{"formula": "Co₂HfScSi₂", "sg": "Pmn2₁", "xc": "r2SCAN", "E_form [eV per atom]": -0.8}
{"formula": "UInCuS₃", "sg": "Cmcm", "xc": "r2SCAN", "E_form [eV per atom]": -1.1}
{"formula": "Y₃C₄I₂", "sg": "C2/m", "xc": "rev-vdW-DF2", "E_form [eV per atom]": -0.7}
{"formula": "CaMgPd", "sg": "Pnma", "xc": "r2SCAN", "E_form [eV per atom]": -0.6}